PBEsol+DMFT gives the (110) MoRh4Zr5 surface (P4/mmm, No. 123) (film thickness 4.7 Å) a largest long-lived d-shell local moment in the paramagnetic state of 0.321 Bohr magnetons, a maximum equal-time d-shell moment of 1.826 Bohr magnetons and a mass enhancement m*/m of 1.094.